Calculated properties

CaScSe$_{2}$ (R$\bar{3}$m) was studied in r2SCAN, where its wavelength (dip in reflectance) equals 520 nm and its reflectance (dip in reflectance) equals 10 %.

Zr4O5N2 (P1) was studied in r2SCAN, where its bulk modulus equals 224 GPa.

ScNi$_{7}$ (Fm$\bar{3}$m) was studied in r2SCAN, where its permittivity at 633 nm (ε1) equals -10 and its permittivity at 633 nm (ε2) equals 21.

BiGa2Al(BO3)4 (C2) was studied in r2SCAN, where its energy of formation equals -2.4 eV per atom.

Within r2SCAN+rVV10, NaTl2In3Cl6 (C2/m) is found to have a field gradient Vzz (Na) of 1.11 ×10²¹ V/m², a field gradient's asymmetry (Na) of 0.32, a quadrupole coupling size (Na) of 2.78 MHz, a highest NQR line (Na) of 1.41 MHz, a field gradient Vzz (Tl) of 6.43 ×10²¹ V/m² and a field gradient's asymmetry (Tl) of 0.16.

BaPd (Pnma) was studied in r2SCAN, where its permittivity at 633 nm (ε1) equals 3.2 and its permittivity at 633 nm (ε2) equals 11.

MoFe14Si (Cmmm) was studied in r2SCAN, where its plasma frequency equals 3.43 eV, its rms Fermi velocity equals 2.99 ×10⁵ m/s, its resistivity times mean free path equals 14.4 ×10⁻¹⁶ Ω m², its lowest plasma frequency equals 2.54 eV, its highest plasma frequency equals 3.89 eV and its resistivity times mean free path along best axis equals 11.9 ×10⁻¹⁶ Ω m².

Within r2SCAN, Ti$_{2}$PtAl (F$\bar{4}$3m) is found to have an energy of formation of -0.8 eV per atom.